{"formula": "Cs3RbTeHI", "sg": "I4mm", "xc": "r2SCAN meta-GGA", "heat of formation [eV per atom]": -1.12}
{"formula": "GeTe", "sg": "R-3m", "xc": "rVV10", "heat of formation [eV per atom]": -0.10, "expt.": "GeTe (R3m): formation enthalpy = -33.4 kJ/mol (298 K)"}
{"formula": "ordered Al0.75Ga0.25P0.25As0.5Sb0.25", "sg": "P1", "xc": "r2SCAN meta-GGA", "heat of formation [eV per atom]": -0.50}
{"formula": "YInF4", "sg": "C2/c", "xc": "r2SCAN meta-GGA", "heat of formation [eV per atom]": -3.52}
{"formula": "BaSrCu4", "sg": "Immm", "xc": "DFT-LDA", "remark": "doubtful: it includes the strain energy of another functional's geometry", "heat of formation [eV per atom]": 0.03}
{"formula": "Cd2BaP2", "sg": "I4/mmm", "xc": "WC", "heat of formation [eV per atom]": -0.55}
{"formula": "BaLaCl5", "sg": "C2/c", "xc": "HSE06 hybrid DFT", "heat of formation [eV per atom]": -2.69}
{"formula": "BaAgCuSi", "sg": "R3m", "xc": "GGA-PBEsol", "heat of formation [eV per atom]": -0.22}
{"formula": "CaZn2PI3", "sg": "Pm", "xc": "GGA-PBEsol", "heat of formation [eV per atom]": -0.87}
{"formula": "ordered MoSi0.5Ge0.5", "sg": "Amm2", "xc": "GGA-PBEsol", "heat of formation [eV per atom]": -0.20}
{"formula": "NbRhCo4", "sg": "F-43m", "xc": "RPA@PBEsol", "remark": "doubtful: it includes the strain energy of another functional's geometry", "heat of formation [eV per atom]": -0.14}
{"formula": "ordered NaAl0.5In0.5H4", "sg": "Amm2", "xc": "PBEsol+SOC", "remark": "doubtful: it includes the strain energy of another functional's geometry", "heat of formation [eV per atom]": -0.05}